LDA gives rhombohedral Ga3AlO6 [#146] a volumetric mass density of 6.011 g/cc, a mean nearest-neighbour distance of 1.891 Å, a cell length a of 4.904 Å, a c-axis lattice parameter of 13.21 Å and an average distance d_avg from Ga to the 6 nearest atoms of 1.986 Å. PBEsol predicts that HfZrTi2O8 [Pm] has a volumetric mass density of 3.721 g/cc, a mean nearest-neighbour distance of 1.892 Å, a cell length a of 6.125 Å, a b-axis lattice constant of 3.851 Å, a c-axis lattice parameter of 9.337 Å and a lattice parameter β (conventional cell) of 90.02 degrees. PBEsol gives monoclinic Mg3Cd5Hg2S2Se8 [#6] a volumetric mass density of 5.323 g/cc, a mean nearest-neighbour distance of 2.568 Å, a cell length a of 7.338 Å, a b-axis lattice constant of 4.259 Å, a c-axis lattice parameter of 17.45 Å and a lattice parameter β (conventional cell) of 97.83 degrees. PBE predicts that In3AlGa2N6 [Cm] has a volumetric mass density of 6.068 g/cc, a mean nearest-neighbour distance of 1.997 Å, a cell length a of 12.53 Å, a b-axis lattice constant of 3.365 Å, a c-axis lattice parameter of 7.992 Å and a lattice parameter β (conventional cell) of 104.8 degrees. PBEsol gives cubic Li3VS4 [#215] a volumetric mass density of 1.597 g/cc, a mean nearest-neighbour distance of 2.264 Å, a cell length a of 5.925 Å and an average distance d_avg from Li to the 4 nearest atoms of 2.458 Å. PBEsol predicts that orthorhombic KNaAlGaTe4 [#23] has a volumetric mass density of 4.716 g/cc, a mean nearest-neighbour distance of 2.842 Å, a cell length a of 6.842 Å, a b-axis lattice constant of 8.276 Å, a c-axis lattice parameter of 8.322 Å and an average distance d_avg from Al to the 4 nearest atoms of 2.649 Å. PBE predicts that cubic Sc3TiN4 [#221] has a volumetric mass density of 4.520 g/cc, a mean nearest-neighbour distance of 2.222 Å, a cell length a of 4.443 Å, an average distance d_avg from Sc to the 6 nearest atoms of 2.222 Å and an average distance d_avg from Ti to the 6 nearest atoms of 2.222 Å. r2SCAN gives monoclinic MgSnZn6O8 [#8] a volumetric mass density of 5.470 g/cc, a mean nearest-neighbour distance of 1.980 Å, a cell length a of 22.35 Å, a b-axis lattice constant of 3.285 Å, a c-axis lattice parameter of 5.660 Å and a lattice parameter β (conventional cell) of 104.3 degrees. PBE predicts that cubic RbW2O6 [#227] has a volumetric mass density of 6.462 g/cc, a mean nearest-neighbour distance of 2.093 Å, a cell length a of 10.41 Å and an average distance d_avg from Rb to the 6 nearest atoms of 3.275 Å. PBE+D3(BJ) gives BaSrO20 [P422] a volumetric mass density of 3.026 g/cc, a mean nearest-neighbour distance of 1.400 Å, a cell length a of 5.729 Å, a c-axis lattice parameter of 9.111 Å, an average distance d_avg from Ba to the 8 nearest atoms of 2.776 Å and an average distance d_avg from Sr to the 8 nearest atoms of 2.625 Å. r2SCAN predicts that Rb2LiInCl6 [R-3m] has a volumetric mass density of 3.150 g/cc, a mean nearest-neighbour distance of 2.729 Å, a cell length a of 7.168 Å, a c-axis lattice parameter of 35.92 Å and an average distance d_avg from Rb to the 12 nearest atoms of 3.619 Å. PBE+D3(BJ) gives triclinic Sb8SeSTe10 [#2] a volumetric mass density of 6.462 g/cc, a mean nearest-neighbour distance of 2.981 Å, a cell length a of 8.384 Å, a b-axis lattice constant of 8.392 Å, a c-axis lattice parameter of 10.22 Å and an average distance d_avg from Se to the 6 nearest atoms of 3.018 Å. PBEsol predicts that orthorhombic In2ScSbSe3Te3 [#44] has a volumetric mass density of 6.204 g/cc, a mean nearest-neighbour distance of 2.832 Å, a cell length a of 4.042 Å, a b-axis lattice constant of 5.873 Å, a c-axis lattice parameter of 22.91 Å and an average distance d_avg from Sb to the 6 nearest atoms of 3.013 Å. LDA gives rhombohedral LuGaAl2O6 [#146] a volumetric mass density of 6.762 g/cc, a mean nearest-neighbour distance of 1.914 Å, a cell length a of 5.036 Å, a c-axis lattice parameter of 13.24 Å, an average distance d_avg from Lu to the 6 nearest atoms of 2.206 Å and an average distance d_avg from Ga to the 6 nearest atoms of 1.984 Å. PBE+D3(BJ) predicts that triclinic Nb3W5Se8S8 [#1] has a volumetric mass density of 7.543 g/cc, a mean nearest-neighbour distance of 2.457 Å, a cell length a of 6.540 Å, a b-axis lattice constant of 6.541 Å, a c-axis lattice parameter of 12.73 Å and an average distance d_avg from W to the 6 nearest atoms of 2.478 Å. r2SCAN gives monoclinic ZnSnSbP [#9] a volumetric mass density of 5.242 g/cc, a mean nearest-neighbour distance of 2.486 Å, an average distance d_avg from Sb to the 4 nearest atoms of 2.730 Å and an average distance d_avg from P to the 4 nearest atoms of 2.466 Å. r2SCAN predicts that ScNbRu2Si2 [Pmn21] has a volumetric mass density of 7.170 g/cc, a mean nearest-neighbour distance of 2.526 Å, a cell length a of 4.013 Å, a b-axis lattice constant of 6.335 Å, a c-axis lattice parameter of 7.218 Å and an average distance d_avg from Nb to the 16 nearest atoms of 3.020 Å. LDA predicts that Hf3TiSi2C6 [P31m] has a volumetric mass density of 7.742 g/cc, a mean nearest-neighbour distance of 1.962 Å, a cell length a of 6.078 Å, a c-axis lattice parameter of 4.771 Å, an average distance d_avg from Si to the 4 nearest atoms of 1.956 Å and an average distance d_avg from Ti to the 4 nearest atoms of 2.113 Å. PBE predicts that rhombohedral La2BiAlO6 [#148] has a volumetric mass density of 7.156 g/cc, a mean nearest-neighbour distance of 2.084 Å, a cell length a of 5.958 Å, a c-axis lattice parameter of 13.81 Å and an average distance d_avg from La to the 6 nearest atoms of 2.504 Å. PBEsol gives InGa5Al2As8 [Pm] a volumetric mass density of 4.956 g/cc, a mean nearest-neighbour distance of 2.461 Å, a cell length a of 6.976 Å, a b-axis lattice constant of 4.036 Å, a c-axis lattice parameter of 13.29 Å and a lattice parameter β (conventional cell) of 90.04 degrees. PBE gives HfTaNbTiO8 [Cmm2] a volumetric mass density of 7.245 g/cc, a mean nearest-neighbour distance of 2.029 Å, a cell length a of 6.801 Å, a b-axis lattice constant of 6.810 Å, a c-axis lattice parameter of 6.217 Å and an average distance d_avg from Nb to the 6 nearest atoms of 2.058 Å. PBEsol gives In3Al2BP3Sb3 [P31m] a volumetric mass density of 4.777 g/cc, a mean nearest-neighbour distance of 2.327 Å, a cell length a of 7.163 Å, a c-axis lattice parameter of 6.785 Å, an average distance d_avg from Al to the 4 nearest atoms of 2.597 Å and an average distance d_avg from B to the 4 nearest atoms of 2.212 Å. PBEsol gives monoclinic In4SeS3 [#6] a volumetric mass density of 5.543 g/cc, a mean nearest-neighbour distance of 2.542 Å, a cell length a of 4.422 Å, a b-axis lattice constant of 3.993 Å, a c-axis lattice parameter of 10.76 Å and a lattice parameter β (conventional cell) of 90.31 degrees. PBEsol predicts that tetragonal Al2AsP [#115] has a volumetric mass density of 3.065 g/cc, a mean nearest-neighbour distance of 2.400 Å, an average distance d_avg from As to the 4 nearest atoms of 2.442 Å and an average distance d_avg from P to the 4 nearest atoms of 2.386 Å. PBEsol predicts that cubic Nb6PbSi [#200] has a volumetric mass density of 9.430 g/cc, a mean nearest-neighbour distance of 2.587 Å, a cell length a of 5.187 Å, an average distance d_avg from Si to the 12 nearest atoms of 2.875 Å and an average distance d_avg from Pb to the 12 nearest atoms of 2.925 Å. LDA gives ZB GaAs (remark: doubtful) a volumetric mass density of 5.438 g/cc. In the lab, it shows a density of 5.32 g/cm³ (semi-insulating). PBEsol predicts that orthorhombic Ag3Au3In2 [#25] has a volumetric mass density of 13.10 g/cc, a mean nearest-neighbour distance of 2.864 Å, a cell length a of 3.022 Å and an average distance d_avg from Au to the 10 nearest atoms of 2.930 Å. r2SCAN gives rhombohedral ScIn2GaO6 [#146] a volumetric mass density of 6.220 g/cc, a mean nearest-neighbour distance of 2.045 Å, a cell length a of 5.352 Å, a c-axis lattice parameter of 14.21 Å, an average distance d_avg from In to the 6 nearest atoms of 2.191 Å and an average distance d_avg from Ga to the 6 nearest atoms of 2.029 Å. PBE gives Sc2AlInO6 [R3] a volumetric mass density of 4.764 g/cc, a mean nearest-neighbour distance of 1.998 Å, a cell length a of 5.286 Å, a c-axis lattice parameter of 14.16 Å, an average distance d_avg from In to the 6 nearest atoms of 2.222 Å and an average distance d_avg from Al to the 6 nearest atoms of 1.965 Å. PBEsol gives cubic Zn3HgTe4 [#215] a volumetric mass density of 6.383 g/cc, a mean nearest-neighbour distance of 2.659 Å, a cell length a of 6.180 Å, an average distance d_avg from Hg to the 4 nearest atoms of 2.789 Å and an average distance d_avg from Zn to the 4 nearest atoms of 2.640 Å. PBEsol predicts that cubic Ca3SnTe4 [#221] has a volumetric mass density of 4.942 g/cc, a mean nearest-neighbour distance of 3.157 Å, a cell length a of 6.315 Å, an average distance d_avg from Sn to the 6 nearest atoms of 3.157 Å and an average distance d_avg from Ca to the 6 nearest atoms of 3.157 Å. PBEsol gives trigonal Li4S3O [#156] a volumetric mass density of 2.083 g/cc, a mean nearest-neighbour distance of 2.192 Å, a cell length a of 3.805 Å, a c-axis lattice parameter of 8.899 Å, a mean nearest-neighbor distance dNN(O) of 1.743 Å and a mean nearest-neighbor distance dNN(S) of 2.017 Å.